Compound & Case & Functional & Remark & Length of the new F-Sn bond in the product [Å] & Length of the new C-O bond in the product [Å] \\
\hline
SnO$_2$ (rutile, P4₂/mnm, clean (110) surface) & ligand transfer O* + CF4 → O-CF3* + F*, which hands F to a top Sn atom (originally bonded to 5 O), 1.29 nm² cell & r2SCAN+rVV10 & sensitive to the slab's thickness & 1.92 & 1.34 \\